{"compound": "P_Ir at the IrAl(110)/α-quartz SiO2(0001) coincidence interface with O-terminated SiO2", "system": "minimum-energy site, areal solute density 1/1.27 nm⁻², commensurate 10:6 surface cells, θ = 0°, ε(SiO2) = 1.4%, -0.6%", "method": "r²SCAN", "remark": "an idealized interface, with no sites tried inside the SiO2; the partner has distorted; the host has moments that may be an artifact", "r_min(P–Ir) measured from the solute [angstrom]": 2.45, "r_min(P–Al) measured from the solute [angstrom]": 2.96, "Q_Bader(P solute) [e]": -0.07, "Voronoi cell volume of the P solute [Å3]": 17.7}